Computed values

At the r2SCAN shifted to the HSE06 gap level, TbTaO4 (P2/c) (remark: 4f levels left out) shows an absorption threshold for vertical transitions at α = 1 μm⁻¹ of 6.11 eV, a calculated offset of the absorption onset above the band gap of 0.44 eV, an absorption threshold for vertical transitions at α = 10 μm⁻¹ of 6.34 eV, a direct absorption coefficient at 589 nm of 0.00 per μm and a η$_{max}$ of an ideal 0.5 μm thick solar cell (direct transitions only) of 0.0 %.
At the r2SCAN+U shifted to the HSE06 gap level, Cs$_3$MnF$_7$ (cesium manganese fluoride) (No. 127) shows an absorption threshold for vertical transitions at α = 1 μm⁻¹ of 5.60 eV, a calculated offset of the absorption onset above the band gap of 1.57 eV, an absorption threshold for vertical transitions at α = 10 μm⁻¹ of 6.29 eV, a direct absorption coefficient at 589 nm of 0.00 per μm and a η$_{max}$ of an ideal 0.5 μm thick solar cell (direct transitions only) of 0.0 %.
At the r2SCAN+rVV10 shifted to the HSE06 gap level, In$_2$HfF$_6$ (indium hafnium fluoride) (No. 164) shows an absorption threshold for vertical transitions at α = 1 μm⁻¹ of 4.50 eV, a calculated offset of the absorption onset above the band gap of 0.61 eV, an absorption threshold for vertical transitions at α = 10 μm⁻¹ of 4.60 eV, a direct absorption coefficient at 589 nm of 0.00 per μm and a η$_{max}$ of an ideal 0.5 μm thick solar cell (direct transitions only) of 0.0 %.
At the r2SCAN shifted to the HSE06 gap level, K5SbO5 (C2) shows an absorption threshold for vertical transitions at α = 1 μm⁻¹ of 3.44 eV, a calculated offset of the absorption onset above the band gap of 0.58 eV, an absorption threshold for vertical transitions at α = 10 μm⁻¹ of 4.41 eV, a direct absorption coefficient at 589 nm of 0.00 per μm and a η$_{max}$ of an ideal 0.5 μm thick solar cell (direct transitions only) of 1.5 %.
According to r2SCAN+rVV10 shifted to the HSE06 gap, YBiCl6 (C2) has an absorption threshold for vertical transitions at α = 1 μm⁻¹ of 5.09 eV, a calculated offset of the absorption onset above the band gap of 0.03 eV, an absorption threshold for vertical transitions at α = 10 μm⁻¹ of 5.13 eV, a direct absorption coefficient at 589 nm of 0.00 per μm and a η$_{max}$ of an ideal 0.5 μm thick solar cell (direct transitions only) of 0.0 %.
According to r2SCAN+rVV10 shifted to the HSE06 gap, RbLiPbCl$_4$ (rubidium lithium lead chloride) (No. 11) has an absorption threshold for vertical transitions at α = 1 μm⁻¹ of 5.06 eV, a calculated offset of the absorption onset above the band gap of 0.09 eV, an absorption threshold for vertical transitions at α = 10 μm⁻¹ of 5.18 eV, a direct absorption coefficient at 589 nm of 0.00 per μm and a η$_{max}$ of an ideal 0.5 μm thick solar cell (direct transitions only) of 0.0 %.
According to r2SCAN shifted to the HSE06 gap, monoclinic BaCO3 (P21/m) has an absorption threshold for vertical transitions at α = 1 μm⁻¹ of 7.23 eV, a calculated offset of the absorption onset above the band gap of 0.95 eV, an absorption threshold for vertical transitions at α = 10 μm⁻¹ of 7.87 eV, a direct absorption coefficient at 589 nm of 0.00 per μm and a η$_{max}$ of an ideal 0.5 μm thick solar cell (direct transitions only) of 0.0 %.
According to r2SCAN shifted to the HSE06 gap, KBaAmO$_4$ (potassium barium americium oxide) (No. 107) has an absorption threshold for vertical transitions at α = 1 μm⁻¹ of 3.16 eV, a calculated offset of the absorption onset above the band gap of 0.06 eV, an absorption threshold for vertical transitions at α = 10 μm⁻¹ of 4.34 eV, a direct absorption coefficient at 589 nm of 0.00 per μm and a η$_{max}$ of an ideal 0.5 μm thick solar cell (direct transitions only) of 2.3 %.
At the r2SCAN shifted to the HSE06 gap level, CsBeF$_3$ (cesium beryllium fluoride) (No. 62) shows an absorption threshold for vertical transitions at α = 1 μm⁻¹ of 9.25 eV, a calculated offset of the absorption onset above the band gap of 0.33 eV, an absorption threshold for vertical transitions at α = 10 μm⁻¹ of 10.15 eV, a direct absorption coefficient at 589 nm of 0.00 per μm and a η$_{max}$ of an ideal 0.5 μm thick solar cell (direct transitions only) of 0.0 %.
According to r2SCAN shifted to the HSE06 gap, barite-type barium tetrafluoroberyllate has an absorption threshold for vertical transitions at α = 1 μm⁻¹ of 10.20 eV, a calculated offset of the absorption onset above the band gap of 0.15 eV, an absorption threshold for vertical transitions at α = 10 μm⁻¹ of 10.75 eV, a direct absorption coefficient at 589 nm of 0.00 per μm and a η$_{max}$ of an ideal 0.5 μm thick solar cell (direct transitions only) of 0.0 %.
At the r2SCAN+U shifted to the HSE06 gap level, Na$_4$AlCr$_3$O$_8$ (sodium aluminum chromium oxide) (No. 166) shows an absorption threshold for vertical transitions at α = 1 μm⁻¹ of 5.23 eV, a calculated offset of the absorption onset above the band gap of 0.26 eV, an absorption threshold for vertical transitions at α = 10 μm⁻¹ of 5.50 eV, a direct absorption coefficient at 589 nm of 0.00 per μm and a η$_{max}$ of an ideal 0.5 μm thick solar cell (direct transitions only) of 0.0 %.
According to r2SCAN+rVV10 shifted to the HSE06 gap, C$_{12}$H$_{32}$Br$_2$CoO$_{10}$ (No. 2) has an absorption threshold for vertical transitions at α = 1 μm⁻¹ of 6.47 eV, a calculated offset of the absorption onset above the band gap of 1.60 eV, an absorption threshold for vertical transitions at α = 10 μm⁻¹ of 8.10 eV, a direct absorption coefficient at 589 nm of 0.00 per μm and a η$_{max}$ of an ideal 0.5 μm thick solar cell (direct transitions only) of 0.0 %.